First-principles data

## silicon-oxygen glass (33.3 at.% Si and 66.7 at.% O), interstitial Na (Na_i), mean over sites
DFT-HSE06 results
remark: this method missed its lab check; a learned potential made the glass; HSE06 spreads holes too much in silica
vertical level above valence band (charge 0 to +1): 5.73 eV
vertical level below conduction band (charge 0 to +1): 1.76 eV

## Ga0.39Sn0.39Zn0.22O1.58 glass
r²SCAN+rVV10 results
remark: a learned potential made the glass
harmonic heat capacity (100 K): 0.183 J/(g K)
harmonic heat capacity (150 K): 0.271 J/(g K)
harmonic heat capacity (200 K): 0.341 J/(g K)
harmonic heat capacity (250 K): 0.393 J/(g K)
harmonic heat capacity (300 K): 0.431 J/(g K)
harmonic heat capacity (400 K): 0.480 J/(g K)

## zinc tin oxide glass (Sn/(Zn+Sn) = 0.47)
DFT-r2SCAN results
remark: a learned potential made the glass
static dielectric constant: 14.129

## Al0.68Mg0.23Si0.09O1.43 glass
r²SCAN+rVV10 results
remark: a learned potential made the glass; this method failed its lab check; its conductivities tend to be low
Allen-Feldman thermal conductivity (600 K): 1.76 W/(m K)